Relaxed structures from a DFT study of a Si vacancy near the interface of SiO2 on 4H-SiC(1-100)

They can include metastable forms and reference structures, such as a clean host or a free molecule. Learned potentials proposed many of the starting structures, and made any amorphous part.

A periodic cell (C80H4O69Si111, charge +4), relaxed in HSE06:
264
Lattice="12.3112 0 0 0 10.0772 0 -0.1149 0.7693 25.09" pbc="T T T"
C 8.017 6.983 0.033
Si 7.673 5.084 0.121
Si 4.557 5.272 0.141
C 4.677 7.198 0.141
C 1.499 7.194 0.228
H 3.074 10.049 0.16
Si 10.764 5.077 0.313
Si 1.514 5.3 0.295
C 10.705 6.978 0.26
C 6.119 4.599 1.031
Si 6.131 2.701 1.134
Si 3.059 2.806 1.093
C 9.182 4.53 1.129
Si 3.077 7.786 1.131
Si 0.02 2.661 1.15
Si 9.215 2.685 1.237
C 0.018 4.555 1.158
C 3.074 4.699 1.17
Si 0.007 7.806 1.195
Si 6.083 7.846 1.174
C 3.08 9.649 1.183
C 6.211 9.678 1.163
C 9.226 9.698 1.182
C 12.257 9.661 1.183
Si 9.229 7.865 1.259
Si 1.537 0.219 2.032
Si 4.609 0.238 2.028
C 1.567 2.108 2.017
C 4.585 2.128 1.996
Si 7.693 0.226 2.109
Si 10.767 0.222 2.104
C 7.661 2.105 2.078
C 10.78 2.101 2.073
Si 0.006 5.216 2.933
Si 6.148 5.227 2.865
Si 9.212 5.221 2.904
Si 3.088 5.269 2.931
C -0.006 7.121 2.924
C 6.188 7.134 2.878
C 9.233 7.129 2.931
C 3.096 7.16 2.907
Si 1.556 2.729 3.802
Si 4.608 2.737 3.796
Si 7.685 2.732 3.837
Si 10.779 2.728 3.833
C 1.554 4.62 3.814
C 4.628 4.628 3.796
C 7.679 4.623 3.796
C 10.759 4.617 3.801
Si 1.555 7.774 3.804
Si 4.623 7.786 3.802
Si 7.698 7.771 3.834
Si 10.785 7.763 3.836
C 10.77 9.645 3.85
C 1.54 9.659 3.807
C 4.632 9.669 3.8
C 7.702 9.649 3.852
Si 0.012 0.213 4.707
Si 3.083 0.216 4.697
Si 6.153 0.223 4.71
Si 9.24 0.213 4.732
C 0.012 2.104 4.693
C 3.085 2.108 4.697
C 6.147 2.114 4.699
C 9.234 2.107 4.717
Si 1.56 5.245 5.586
Si 7.697 5.248 5.585
Si 10.779 5.244 5.581
Si 4.636 5.252 5.581
C 1.565 7.142 5.573
C 7.713 7.143 5.599
C 10.785 7.138 5.598
C 4.646 7.151 5.576
C 0.012 4.613 6.448
Si 0.015 2.725 6.464
Si 3.09 2.734 6.472
Si 6.159 2.745 6.471
Si 9.247 2.734 6.491
C 3.103 4.625 6.483
C 6.165 4.631 6.478
C 9.242 4.623 6.471
Si 0.032 7.768 6.451
Si 3.101 7.772 6.469
Si 6.176 7.783 6.472
Si 9.253 7.774 6.478
C 0.017 9.652 6.476
C 3.092 9.659 6.474
C 6.164 9.668 6.478
C 9.244 9.659 6.502
Si 7.694 0.244 7.349
C 1.543 2.101 7.346
Si 4.626 0.226 7.362
C 4.635 2.118 7.352
C 7.699 2.133 7.373
C 10.794 2.1 7.377
Si 1.552 10.289 7.36
Si 10.799 10.284 7.361
Si 0.028 5.233 8.214
Si 9.254 5.238 8.25
C 0.043 7.132 8.215
Si 3.113 5.247 8.273
Si 6.173 5.255 8.259
C 3.117 7.146 8.252
C 9.266 7.141 8.289
C 6.194 7.153 8.263
Si 1.54 2.716 9.113
Si 4.642 2.748 9.117
C 1.544 4.606 9.114
C 10.811 4.627 9.115
C 7.711 4.672 9.148
Si 10.84 7.746 9.065
Si 1.571 7.766 9.119
Si 4.655 7.784 9.133
Si 7.72 7.833 9.074
C 1.546 9.648 9.139
C 4.641 9.666 9.138
C 7.692 9.687 9.122
Si 10.806 2.721 9.156
Si 7.707 2.757 9.159
C 4.661 4.637 9.189
C 10.801 9.618 9.159
C 3.095 2.083 9.929
Si 9.244 10.308 9.928
C 6.164 2.146 10.04
C 9.252 2.083 10.024
Si 0.021 10.282 10.047
Si 3.091 10.27 10.014
Si 6.153 10.347 10.026
C 0.03 2.094 10.077
O 11.029 7.043 10.678
Si 10.777 5.144 10.912
Si 1.529 5.228 10.882
C 1.551 7.128 10.898
C 4.689 7.162 10.906
Si 7.808 5.206 10.959
Si 4.698 5.263 11.009
C 7.811 7.358 11.05
C 8.634 8.309 11.481
Si 3.058 2.737 11.636
C 3.061 4.628 11.743
C 9.294 4.623 11.731
Si 0.002 7.724 11.714
C 9.177 9.503 11.749
Si 6.123 2.766 11.831
Si 9.28 2.782 11.797
C -0.018 4.618 11.838
Si 3.118 7.735 11.769
C -0.037 9.567 11.817
C 3.088 9.604 11.795
C 6.134 9.779 11.817
Si 0.012 2.716 11.893
C 6.299 4.666 11.928
Si 6.038 7.933 11.904
C 4.525 2.185 12.65
C 1.624 2.035 12.655
C 10.754 2.007 12.669
C 7.71 2.22 12.744
Si 1.564 10.194 12.695
Si 4.562 10.379 12.697
Si 10.8 10.216 12.778
Si 7.616 10.3 12.828
O 11.914 7.034 13.113
O 3.238 6.974 13.211
Si 2.888 5.397 13.446
Si 12.236 5.471 13.527
O 5.995 7.541 13.483
H 10.687 2.36 13.71
Si 7.177 4.763 13.691
O 7.77 3.165 13.839
O 2.078 2.488 13.955
O 8.017 6.207 13.961
O 7.847 9.19 14.006
O 1.419 5.386 14.088
H 4.617 9.905 14.094
Si 3.699 2.837 14.197
O 1.655 9.608 14.193
O 10.74 9.742 14.311
O 3.783 4.457 14.388
Si 7.345 7.649 14.435
O 11.267 5.006 14.716
O 6.185 4.735 14.939
O 4.229 2.147 15.525
Si 1.649 8.913 15.67
O 2.661 7.643 15.784
O 0.104 8.463 15.913
Si 11.045 9.332 15.882
O 7.344 7.783 16.03
Si 11.234 4.606 16.298
O 10.916 3.019 16.375
Si 5.934 5.031 16.5
O 4.962 6.332 16.528
O 9.764 8.572 16.467
O 2.148 10.025 16.739
O 11.325 0.539 16.796
Si 3.863 7.443 16.88
Si 4.094 2.791 17.016
O 10.043 5.393 17.024
O 2.824 3.782 17.064
O 0.346 4.857 17.053
O 7.382 5.19 17.129
O 4.481 8.954 17.104
Si 8.357 8.283 17.23
O 5.345 3.75 17.286
Si 11.573 1.978 17.426
O 0.813 2.354 17.663
Si 3.442 10.069 17.732
Si 1.403 3.862 17.797
Si 8.718 5.462 17.946
O 4.017 1.484 17.953
O 7.706 9.596 17.958
O 3.165 7.03 18.284
O 8.579 7.065 18.306
O 10.94 2.151 18.897
O 8.799 4.313 19.1
O 3.052 9.523 19.205
O 1.672 4.302 19.328
Si 7.999 10.166 19.471
Si 3.293 7.968 19.595
O 9.576 9.74 19.56
O 7.857 1.731 19.749
O 4.797 7.789 20.156
Si 8.509 3.192 20.258
O 11.746 8.155 20.298
Si 11.231 2.169 20.491
O 7.037 9.277 20.482
O 2.123 7.543 20.598
Si 10.712 9.369 20.634
Si 1.147 4.325 20.85
O 11.523 0.645 20.976
O 0.133 3.082 21.023
Si 6.105 8.052 21.041
O 9.847 2.768 21.074
O 0.35 5.729 21.092
Si 0.611 7.324 21.083
O 6.924 6.656 21.235
O 7.718 4.116 21.384
O 2.402 4.145 21.913
O 9.756 8.932 21.877
Si 7.768 5.57 22.084
O 9.244 6.334 22.274
O 5.552 8.341 22.541
O 0.563 7.923 22.593
Si 9.444 7.795 22.893
O 2.964 8.944 23.13
Si 2.751 4.518 23.442
Si 1.422 8.805 23.614
Si 4.511 8.943 23.584
O 4.105 5.434 23.73
O 7.342 5.415 23.663
O 0.803 10.32 23.689
O 4.989 10.503 23.745
O 7.678 0.873 23.87
O 10.521 0.863 23.894
O 1.484 5.444 23.893
O 8.139 8.214 23.901
H 10.694 5.442 23.988
O 10.579 8.111 24.053
Si 6.2 1.13 24.536
Si 12.015 1.062 24.543
O 2.882 3.289 24.547
Si 9.101 1.229 24.579
O -0.075 2.673 24.765
O 6.007 2.732 24.752
O 9.1 2.839 24.818

A periodic cell (C80H4O69Si111, charge +2), relaxed in HSE06:
264
Lattice="12.3112 0 0 0 10.0772 0 -0.1149 0.7693 25.09" pbc="T T T"
Si 7.627 5.162 0.188
Si 4.532 5.279 0.178
C 7.767 7.069 0.209
C 4.619 7.193 0.158
H 3.049 10.033 0.189
Si 1.487 5.296 0.327
C 1.501 7.185 0.252
Si 10.754 5.147 0.362
C 10.745 7.039 0.37
Si 3.034 2.789 1.135
C 9.156 4.544 1.145
C 6.08 4.579 1.067
Si 3.071 7.765 1.13
Si 6.173 7.772 1.06
Si 6.103 2.695 1.153
Si 9.191 2.7 1.242
Si 12.301 2.652 1.171
C -0.006 4.539 1.191
C 3.043 4.681 1.2
Si 9.219 7.758 1.204
Si 12.287 7.763 1.182
C 3.053 9.633 1.213
C 12.241 9.641 1.21
C 6.175 9.656 1.179
C 9.198 9.655 1.199
Si 1.506 0.198 2.045
Si 4.602 0.208 2.03
C 1.535 2.091 2.046
C 4.558 2.106 2.023
Si 7.671 0.193 2.1
Si 10.729 0.189 2.103
C 7.639 2.09 2.089
C 10.749 2.084 2.09
Si 6.117 5.223 2.88
Si 9.184 5.217 2.92
C 3.07 7.145 2.93
C 6.159 7.122 2.871
Si 12.289 5.206 2.952
Si 3.056 5.258 2.954
C 9.213 7.112 2.963
C 12.291 7.106 2.952
Si 1.52 2.712 3.817
Si 4.578 2.718 3.805
Si 7.656 2.715 3.838
Si 10.746 2.709 3.84
C 4.595 4.609 3.823
C 7.65 4.603 3.819
C 10.731 4.597 3.829
Si 7.672 7.743 3.817
Si 10.753 7.738 3.834
Si 1.525 7.753 3.813
Si 4.618 7.761 3.789
C 1.506 9.64 3.832
C 4.603 9.648 3.82
C 1.518 4.601 3.85
C 7.674 9.631 3.865
C 10.739 9.626 3.868
Si 3.053 0.193 4.696
Si 6.129 0.199 4.711
Si 9.207 0.191 4.735
Si 12.285 0.192 4.716
C 3.049 2.088 4.71
C 6.119 2.093 4.711
C 9.204 2.088 4.737
C 12.286 2.086 4.72
Si 1.515 5.231 5.609
Si 4.599 5.239 5.59
Si 7.663 5.236 5.591
Si 10.74 5.231 5.594
C 1.529 7.126 5.603
C 4.618 7.136 5.597
C 7.681 7.128 5.614
C 10.752 7.123 5.622
Si 3.046 2.715 6.468
Si 6.125 2.724 6.467
Si 9.21 2.716 6.497
Si 12.28 2.707 6.479
C 3.058 4.606 6.503
C 6.129 4.612 6.492
C 9.209 4.607 6.5
C 12.271 4.596 6.498
Si -0.009 7.75 6.467
Si 3.07 7.754 6.474
Si 6.153 7.763 6.49
Si 9.217 7.757 6.49
C -0.029 9.635 6.503
C 3.049 9.641 6.485
C 9.21 9.643 6.522
C 6.136 9.65 6.496
C 4.589 2.095 7.338
Si 4.587 10.28 7.348
C 1.498 2.085 7.363
C 7.666 2.113 7.382
C 10.751 2.087 7.412
Si 1.509 10.271 7.364
Si 7.667 10.294 7.369
Si 10.751 10.266 7.387
Si -0.033 5.219 8.258
Si 3.061 5.233 8.275
Si 6.13 5.249 8.251
Si 9.206 5.237 8.264
C -0.001 7.115 8.255
C 3.078 7.128 8.273
C 6.182 7.142 8.295
C 9.236 7.13 8.316
Si 1.487 2.7 9.119
Si 4.585 2.728 9.078
Si 7.661 2.734 9.149
C 1.49 4.592 9.147
Si 10.795 7.744 9.082
Si 1.535 7.753 9.132
Si 4.631 7.761 9.132
C 4.588 9.64 9.123
Si 10.751 2.697 9.186
C 4.611 4.617 9.18
C 10.726 4.609 9.211
C 7.668 4.656 9.155
Si 7.714 7.811 9.19
C 1.495 9.634 9.155
C 10.752 9.604 9.202
C 7.662 9.672 9.15
C 3.047 2.065 9.919
C 6.101 2.106 9.975
Si 3.048 10.25 9.998
Si 9.192 10.232 10.05
Si 6.101 10.305 9.99
C -0.021 2.085 10.107
C 9.197 2.066 10.056
Si -0.027 10.268 10.072
O 11 7.03 10.74
Si 1.488 5.223 10.905
Si 7.66 5.321 10.905
C 1.523 7.12 10.927
C 4.666 7.14 10.918
Si 4.638 5.243 10.979
Si 10.752 5.221 10.979
C 7.79 7.337 11.098
Si 3.013 2.719 11.613
Si 6.04 2.731 11.713
C 3.024 4.61 11.748
Si 9.215 2.726 11.796
C 9.144 4.684 11.829
Si -0.008 7.741 11.751
Si 3.106 7.726 11.767
C 3.038 9.592 11.78
C 6.068 9.742 11.773
Si -0.044 2.711 11.915
C 6.214 4.607 11.862
C 12.247 4.627 11.903
Si 6.081 7.878 11.872
C 9.096 9.492 11.852
C 12.219 9.577 11.861
C 8.495 8.179 12.108
C 4.488 2.149 12.607
C 7.604 2.195 12.616
C 10.692 2.012 12.713
C 1.583 2.051 12.651
Si 1.532 10.21 12.69
Si 4.525 10.341 12.661
Si 7.542 10.413 12.686
Si 10.689 10.19 12.825
O 8.687 5.107 13.156
O 3.291 6.962 13.209
O 11.949 7.04 13.164
Si 2.949 5.385 13.444
Si 7.151 4.511 13.523
O 6.278 7.524 13.483
Si -0.008 5.488 13.587
H 10.636 2.374 13.751
O 2.065 2.543 13.928
O 7.391 2.904 13.855
Si 3.702 2.82 14.148
O 1.495 5.386 14.125
Si 7.627 8.176 14.15
H 4.58 9.869 14.057
O 1.717 9.692 14.203
O 7.557 9.807 14.191
O 3.907 4.443 14.349
O 10.755 9.685 14.364
O 6.52 5.144 14.81
O 11.349 5.056 14.796
O 4.163 2.112 15.489
O 2.866 7.744 15.716
O 7.898 7.789 15.69
Si 1.811 8.98 15.664
O 0.287 8.472 15.918
Si 11.242 9.362 15.906
O 11.043 3.078 16.446
Si 11.362 4.659 16.38
Si 6.115 5.148 16.378
O 5.147 6.436 16.526
O 11.604 0.626 16.685
O 10.062 8.635 16.683
O 2.316 10.085 16.735
Si 4.202 2.839 16.943
Si 4.021 7.533 16.858
O 5.497 3.779 16.957
O 2.979 3.869 17.132
O 0.491 4.917 17.094
O 7.525 5.176 17.09
O 10.187 5.443 17.128
O 4.653 9.03 17.113
Si 8.557 8.317 17.164
Si 11.736 2.01 17.45
O 0.962 2.424 17.704
Si 3.606 10.14 17.739
O 4.195 1.56 17.931
Si 1.547 3.928 17.856
O 7.801 9.592 17.869
Si 8.809 5.484 17.972
O 3.23 7.115 18.204
O 8.603 7.093 18.244
O 11.054 2.06 18.896
O 8.837 4.334 19.117
O 3.18 9.586 19.195
O 1.785 4.342 19.388
Si 7.999 10.161 19.435
Si 3.304 8.003 19.565
O 9.561 9.733 19.6
O 7.872 1.747 19.728
O 4.776 7.733 20.154
Si 8.525 3.216 20.288
O 11.656 8.13 20.375
O 6.975 9.271 20.378
Si 11.267 2.128 20.506
O 2.04 7.602 20.45
Si 10.633 9.349 20.746
Si 1.181 4.324 20.89
O 9.886 2.768 21.038
O 0.177 3.061 20.989
Si 6.086 8.047 21.044
O 11.497 10.693 21.038
O 0.374 5.722 21.089
Si 0.585 7.33 21.088
O 6.91 6.659 21.244
O 7.775 4.164 21.417
O 2.408 4.124 21.963
O 9.636 8.971 21.952
Si 7.783 5.627 22.159
O 9.215 6.419 22.358
O 5.49 8.375 22.505
O 0.626 7.897 22.588
Si 9.35 7.882 23.076
O 2.94 8.973 23.132
Si 2.736 4.5 23.503
Si 4.482 8.937 23.61
O 7.308 5.454 23.719
Si 1.411 8.795 23.652
O 0.768 10.303 23.706
O 4.086 5.412 23.768
O 4.971 10.498 23.762
O 7.651 0.903 23.884
O 10.496 0.871 23.916
O 1.458 5.417 23.928
O 7.986 8.236 23.928
H 10.689 5.491 24.045
O 10.627 8.111 24.056
Si 11.986 1.04 24.578
Si 6.176 1.121 24.571
Si 9.073 1.21 24.618
O 2.859 3.262 24.587
O -0.091 2.656 24.789
O 5.964 2.727 24.772
O 9.084 2.829 24.838
